crystal; system; theory; remark; E_TS − E(separated reactants) [eV]; E_a from the adsorbed state [eV]; inhibitor-induced shift in transition-state energy (inhibited minus uninhibited surface, each at its best site) [eV]
bare (110) face of tungsten; "reaction HfCp2Me2 → Hf(C5H5)2Me* + Me* (HfCp2Me2 = bis(cyclopentadienyl)dimethylhafnium) at a full inhibitor layer of pyridine (bound by pyridine → C5H4N* + ½ H2; 4.7 per nm²), less one molecule per cell,, surface cell area 1.48 nm²"; optB88-vdW//r2SCAN+rVV10; "not checked against measurements; an unconfirmed saddle"; 1.32; 2.43; 2.88